C on O's site with added H near the interface of amorphous HfO2 on amorphous In3GaZn2O8, 0.5 Å into the amorphous In3GaZn2O8 from interface 1 by TASK (remark: one site in one model; a metastable level in HSE06; the glass itself may hold the carrier; the passivant doesn't stay bonded at the defect; the defect moves or rebonds away from this site; includes a wider rearrangement of the stack; the same calculation in HSE06 missed its lab check) -> transition level above valence band of amorphous In3GaZn2O8 (+7/+5) 1.96 eV
N replacing O near the interface of an amorphous Al₂O₃ layer on amorphous In₃GaZn₂O₈, layer: amorphous In₃GaZn₂O₈, distance from interface 1: 2.4 Å, bonded atoms: 2 Ga + 1 Zn by TASK (remark: one site in one model; a metastable level in HSE06; the glass itself may hold the carrier; includes a wider rearrangement of the stack; not converged with the cell's size; its depth differs with its charge; the same calculation in HSE06 missed its lab check) -> transition level above valence band of amorphous In3GaZn2O8 (+5/+4) 1.07 eV